Simulation summary

RuY (P63/mmc, hexagonal) was studied in LDA, where its density of states within about 0.2 eV of the Fermi level equals 0.444 states/eV per atom and its mean Fermi velocity equals 6.277 10⁵ m/s.